DFT results

Calculations on a WC-type chromium monocarbide(21-31) slab (spin-restricted) with DFT-r2SCAN yield a surface formation energy of 3.51 J/m2.
With DFT-r2SCAN, we obtain for a N4 Th1 Y3(100) slab (Pm-3m, no. 221) a surface formation energy of 1.11 J/m2.
Calculations on an Au1 Ca1 Sn1(110) slab (F-43m, no. 216) with DFT-r2SCAN yield a surface formation energy of 0.77 J/m2.
With DFT-r2SCAN, we obtain for the (100) surface of LaTiO2N (I212121) a surface formation energy of 1.44 J/m2.
Calculations on the (10-15) surface of WMoSe2S2 (P-6m2) with r2SCAN+rVV10 (remark: may be polar) yield a surface formation energy of 1.13 J/m2.
With DFT-r2SCAN, we obtain for a Cd1 Hg1 Te2(110) slab (I-42d, no. 122) a surface formation energy of 0.20 J/m2.
Calculations on a Lu3 O7 Ta1(011) slab (C222_1, no. 20) with DFT-r2SCAN yield a surface formation energy of 1.01 J/m2.
With DFT-r2SCAN, we obtain for a Hf1 Mg1 N3 Ta1(0001) slab (P6_3mc, no. 186) a surface formation energy of 2.22 J/m2.
Calculations on an Al3 Be4 Si1 Y4(10-11) slab (P-6m2, no. 187) with DFT-r2SCAN yield a surface formation energy of 1.47 J/m2.
With r2SCAN+rVV10, we obtain for the (112) surface of Ti5NbTe2 (P-4m2) a surface formation energy of 1.58 J/m2.
With r2SCAN+U, we obtain for a Na2 Ni1 O4 Ti1(111) slab (C2/c, no. 15) a surface formation energy of 0.94 J/m2.
Calculations on a Ba2 O6 Pb1 Ti1(210) slab (Fm-3m, no. 225) with DFT-r2SCAN yield a surface formation energy of 0.98 J/m2.